Computed values

Ba1 Cr1 F6 (No. 166), at a pressure of 8 GPa by PBEsol -> lowest ω_opt(Γ) (< 0 if imaginary) -75.28 cm⁻¹
Al2 Ir3 Ta1 (No. 123) by PBEsol -> lowest ω_opt(Γ) (< 0 if imaginary) 90.97 cm⁻¹, basal-plane ρ_e-ph at 300 K 5.646 micro-ohm cm, c-axis ρ_e-ph at 300 K 5.414 micro-ohm cm, mean free path of electrons at 300 K 31.34 nm
In4SiO8 (C2/m) by HSE06 -> lowest ω_opt(Γ) (< 0 if imaginary) -288.8 cm⁻¹
Ba1 Mg1 O8 W2 (No. 119) by PBEsol -> lowest ω_opt(Γ) (< 0 if imaginary) -162.9 cm⁻¹, mean high-frequency relative permittivity 3.304, n_∞ (orientational average) 1.818, n_e − n_o 0.078
Ge1 Ta5 (No. 65), lattice parameters set to Ta5Sn values by HSE06 -> lowest ω_opt(Γ) (< 0 if imaginary) 38.06 cm⁻¹
As4 Ca1 Mg5 (No. 164) by HSE06 -> lowest ω_opt(Γ) (< 0 if imaginary) 62.00 cm⁻¹
Cu1 Nb2 O1 S5 (No. 1), uniaxial [010] strain of +4.5% by r²SCAN -> lowest ω_opt(Γ) (< 0 if imaginary) 82.03 cm⁻¹
Hf1 S3 Te1 Zr1 (No. 156) by r2SCAN+D3(BJ) -> lowest ω_opt(Γ) (< 0 if imaginary) 24.94 cm⁻¹
Au1 Pd1 Zn1 (No. 107), biaxially strained by +2.25% in the (001) plane by r²SCAN -> lowest ω_opt(Γ) (< 0 if imaginary) 96.76 cm⁻¹
KLaTe2 (R3m) by PET-MAD-S 1.6 (machine-learned potential) -> lowest ω_opt(Γ) (< 0 if imaginary) 78.79 cm⁻¹, Tr(κ_L)/3 at 300 K 1.991 W m⁻¹ K⁻¹, 300 K lattice thermal conductivity (LTC) transverse to the c axis 2.415 W m⁻¹ K⁻¹, c-axis κ_lat at 300 K 1.145 W m⁻¹ K⁻¹, mean phonon thermal conductivity κ_ph at 300 K, excluding phonon-isotope scattering 2.013 W m⁻¹ K⁻¹
Au4Ag3 (I4/mmm) by SevenNet-l3i5 (machine-learned potential) -> lowest ω_opt(Γ) (< 0 if imaginary) 25.42 cm⁻¹
In1 La1 Se3 (No. 62) by PET-OMat-S+D3(BJ) (machine-learned potential) -> lowest ω_opt(Γ) (< 0 if imaginary) 37.53 cm⁻¹
Si1 Ta1 (No. 62), uniaxial [001] strain of +0.5% by HSE06 -> lowest ω_opt(Γ) (< 0 if imaginary) 100.6 cm⁻¹
Se8 Sn3 Zn5 (No. 166) by PBEsol -> lowest ω_opt(Γ) (< 0 if imaginary) 19.93 cm⁻¹
MnCuP4 (P2/m) by PBEsol -> lowest ω_opt(Γ) (< 0 if imaginary) 165.2 cm⁻¹
Ca1 Cr4 Mn1 Se8 (No. 216), uniaxial [111] strain of +1% by r²SCAN -> lowest ω_opt(Γ) (< 0 if imaginary) 81.84 cm⁻¹